Calculated properties

SbAs5S3Se6 (space group Cm) by HSE06+D3(BJ) (remark: doubtful: it includes the strain energy of another functional's geometry) → formation energy referenced to the R-3m phases of Sb2SSe2 and As2SSe2 5.037 meV per atom
Sb4As2S3Se6 (space group P-1) by HSE06+D3(BJ) (remark: doubtful: it includes the strain energy of another functional's geometry) → formation energy referenced to the R-3m phases of Sb2SSe2 and As2SSe2 1.171 meV per atom